Simulation summary

r2SCAN+rVV10 shifted to the HSE06 gap predicts that TlLaI (R-3m, rhombohedral) has a calculated absorption edge offset above E_g of 0.81 eV, an energy at which direct absorption first reaches 10 per micrometre of 1.56 eV, a direct absorption coefficient at 589 nm of 55 per μm and an ideal solar conversion efficiency of a 0.5 micron thick PV cell without phonon-assisted absorption of 8.0 %.

r2SCAN predicts that Fe2Pd5Pt2 (C2/m, monoclinic) has a total magnetic moment per atom of 0.99 μB per atom.

r2SCAN gives Mg4IrPtSn2 (P-6m2, hexagonal) an incompressibility of 99 GPa.

r2SCAN gives YbPdAl2 (Cmcm) a rigidity modulus of 38.1 GPa, a modulus of elasticity in tension of 98.1 GPa, a Poisson's ratio ν of 0.29, a mass density of 7.29 g/cm^3, a bulk modulus of elasticity of 72.4 GPa and a universal elastic anisotropy (A_U) of 0.93.

r2SCAN predicts that Ta4ZnGa (P4/mcc) has an incompressibility of 202 GPa.

r2SCAN predicts that Fr2Be3S4 (Ibam, orthorhombic) has a mean atomic volume of 22.6 Å³/atom.

r2SCAN+rVV10 gives C19H15BrO3 (P-1, triclinic) a mean Bader atomic volume of carbon of 10.2 Å^3, a mean Bader atomic volume of hydrogen of 6.3 Å^3, a mean Bader atomic volume of oxygen of 16.5 Å^3 and a mean Bader atomic volume of bromine of 34.3 Å^3.

r2SCAN+rVV10 predicts that NbVCTe2 (P3m1, trigonal) has a magnitude of C_Q(V) of 0.779 MHz, a position of the highest-frequency peak in the vanadium NQR spectrum of 0.167 MHz, an EFG V_zz (C) of 0.28 ×10²¹ V/m² and an EFG asymmetry parameter η at the C site of 0.00.

r2SCAN shifted to the HSE06 gap predicts that Pd3Se2S (P42/mbc, tetragonal) has a refractive index at 589 nm (E ⊥ c) of 4.96 and a n (E ∥ c, λ = 589 nm) of 5.00.

r2SCAN+rVV10 gives C12H23NO6 (P1, triclinic) a hole effective mass at 4° from the b axis of 3.7 m_e, a hole effective mass at 15° from the normal to the ab plane of 19 m_e and a hole effective mass m_h* at 11° from the (100) normal of 27 m_e.

r2SCAN gives Zr3Ni3PdAs4 (Pm, monoclinic) a shortest Ni–As distance of 2.34 angstrom, a shortest Pd–As distance of 2.50 angstrom and a shortest Zr–As distance of 2.62 angstrom.

r2SCAN+U+rVV10 predicts that CuFeCl4 (P-42c, tetragonal) has a hole effective mass in the ab plane of 23 m_e and a m_h* along c of 16 m_e.

r2SCAN predicts that Ni9InGa2 (P4/mmm, tetragonal) has an elastic tensor component C11 of 256 GPa, an elastic tensor component C12 of 159 GPa, an elastic tensor component C13 of 161 GPa, an elastic tensor component C33 of 252 GPa, an elastic tensor component C44 of 122 GPa and an elastic tensor component C66 of 124 GPa.

r2SCAN predicts that MoGaAl4 (P6322, hexagonal) has an EFG V_zz (Mo) of 4.18 ×10²¹ V/m², an EFG asymmetry parameter η at the Mo site of 0.00, a magnitude of C_Q(Mo) of 2.22 MHz, a position of the highest-frequency peak in the molybdenum NQR spectrum of 0.667 MHz, an EFG V_zz (Ga) of 3.27 ×10²¹ V/m² and an EFG asymmetry parameter η at the Ga site of 0.00.

r2SCAN gives Cs2IrTe3O12 (C2/m) a calculated smallest direct gap of 0.32 eV.

r2SCAN+rVV10 gives C14H14N2O (P-1, triclinic) a mean atomic volume of 8.8 Å³/atom.

r2SCAN predicts that Sr3Ca4Au4 (Immm, orthorhombic) has a calculated fundamental gap including spin–orbit effects of 0.00 eV.

r2SCAN predicts that Sr3Sn4 (Immm, orthorhombic) has a number of electrons in occupied 5s states per Sn atom of 1.6, a Sn 5s-band center vs. E_F (occupied states) of -7.54 eV, a number of electrons in occupied 5p states per Sn atom of 3.3 and a Sn 5p-band center vs. E_F (occupied states) of -2.39 eV.

r2SCAN+rVV10 predicts that GdInTe2 (R-3m, rhombohedral) has a mean Bader atomic volume of gadolinium of 19.1 Å^3, a mean Bader atomic volume of indium of 29.6 Å^3 and a mean Bader atomic volume of tellurium of 43.1 Å^3.

r2SCAN gives MnAg2Au (Pmm2, orthorhombic) a magnitude of the Mn spin magnetic moment with spin-orbit coupling of 4.22 μ_B.

r2SCAN predicts that Sr2FeRh2 (C2/c, monoclinic) has a ħω_p of 2.32 eV, a Fermi velocity v_F (rms) of 3.24 ×10⁵ m/s, a ρλ of 31.8 ×10⁻¹⁶ Ω m², a smallest principal plasma frequency of 1.35 eV, a highest plasma frequency ω_p in any direction of 2.73 eV and a figure of merit ρλ along the optimal transport axis of 23.7 ×10⁻¹⁶ Ω m².

r2SCAN predicts that Hf3Zr3MnSb2 (P-62m, hexagonal) has a largest sphere-integrated spin magnetic moment of 2.82 μ_B.

r2SCAN+rVV10 gives C10H9CuN3O6PV (P-1, triclinic) an average spin moment per Cu atom including induced moments of 1 μ_B.

r2SCAN predicts that SrNiIn4 (Cmcm) has a Sr 4d PDOS at E_F (states/eV/Sr atom) of 0.33, a Ni 3d PDOS at E_F (states/eV/Ni atom) of 0.41, an In 5s PDOS at E_F (states/eV/In atom) of 0.067 and an In 5p PDOS at E_F (states/eV/In atom) of 0.28.